Simulation summary

## TlNiTcF6 (Imma)
r2SCAN+U shifted to the HSE06 gap results
calculated onset above band gap: 0.07 eV
onset of direct absorption at 10 per μm: 3.86 eV
direct absorption at 589 nm: 0.00 per μm
efficiency of an ideal solar cell 0.5 μm thick by direct absorption: 5.1 %